Within r²SCAN, TaNbNiRh (space group P4mm) is found to have a density of states at the Fermi energy including spin-orbit interaction of 0.53 per eV per atom and a cohesion energy calculated with SO coupling of 6.25 eV atom⁻¹.